La4CoAg2 intermetallic (space group C2/m, monoclinic) / r2SCAN / total magnetic moment per atom 0.14 Bohr magnetons per atom
BiBrMnSe2 (space group Pnma, orthorhombic) / r2SCAN+rVV10 / total magnetic moment per atom 0.00 Bohr magnetons per atom
Mn3(P2O7)2 (space group P1) / r2SCAN+U / total magnetic moment per atom 0.62 Bohr magnetons per atom
Ba12Zn5In intermetallic (space group Immm, orthorhombic) / r2SCAN / total magnetic moment per atom 0.09 Bohr magnetons per atom
TaNiPt4 intermetallic (space group Cmmm, orthorhombic) / r2SCAN / total magnetic moment per atom 0.00 Bohr magnetons per atom
Pt2CrAl intermetallic (space group P4/mmm, tetragonal) / r2SCAN / total magnetic moment per atom 0.00 Bohr magnetons per atom
RbCrSn2Cl8 (space group P-1) / r2SCAN+U+rVV10 / total magnetic moment per atom 0.00 Bohr magnetons per atom
Sr2La2Cr3MoO12 (space group C2/m) / r2SCAN+U / total magnetic moment per atom 0.10 Bohr magnetons per atom
ScHf4Co5 (space group P4/mmm) / r2SCAN / total magnetic moment per atom 0.41 Bohr magnetons per atom
nickel tantalum oxide (NiTaO4) (space group P2/c, monoclinic) / r2SCAN+U / total magnetic moment per atom 0.17 Bohr magnetons per atom
Ce4O4Se4Ti (space group C2/m, monoclinic) / r2SCAN / total magnetic moment per atom 0.31 Bohr magnetons per atom
Mn2Te3O8 (space group C2/c) / r2SCAN+U / total magnetic moment per atom 0.00 Bohr magnetons per atom